First-principles data

Crystal; Space group; Functional; Volume [Å³/atom]
Zr3Sc3Ru2Pt4; I4/mmm, no. 139; r²SCAN; 18
CdMg3ZnSTe4; Cm, no. 8; r²SCAN; 31
Ni3SeO5; R3; r2SCAN+rVV10; 12
GaInSSe; R3m; PBEsol; 21